Calculated properties

According to GGA-PBE, TaRhSr₄O₈ (space group No. 12) ([100]–[010] shear strain: +2.25%) (remark: doubtful: the gap is so narrow that the bands may be crossed or inverted) has a computed minimum vertical band gap of 0.800 eV.
According to GGA-PBE, Ga₂AsSb (space group No. 156) has a formation energy of -0.22 eV per atom.
According to r²SCAN, Nb₄TaN₅ (space group No. 38) ((001)-plane biaxial strain: +1.6%, cell clamped out of plane) has a computed band gap of 0.00 eV.
At the GLLB-SC level, TiSi2O6 (space group C2) (-1% biaxial strain in the (001) plane) shows a reciprocal of the direction-averaged inverse hole effective mass of 3.420 m_e.